intermetallic YPtBi(110) surface in F4̄3m, 11.9 Å film | hybrid DFT (HSE06) (remark: doubtful: the step to a band edge, which was taken from another method's bands, may not hold here) | theoretical smallest valence-to-conduction band gap at the same k-point: 0.211 eV
Fe, (001) film, about 9 Å thick, with Cu for the outermost Fe | DFT (PBE) | theoretical band gap E_g: 0.00 eV